With HSE06, we obtain for SrCaAuSb in F-43m (+0.75% uniaxial strain along [100]) an average volume per atom of 29 Å3/atom.